First-principles data

HgMgTe4Zn2 (Amm2)
functional: DFT (PBEsol)
V/N: 30.7 Å^3/atom